Computed values

Q: What does HSE06 give for ordered VMo0.75W0.25 in Fmmm?
A: The volume is 14.3 Å³ per atom.

Task: estimate the r²SCAN result for InPd5 in R32 (on the lattice of Ag5In).
Answer: mean distance to the nearest neighbour 2.915 Å and mean distance from the Pd site to its 12 nearest neighbours 2.938 Å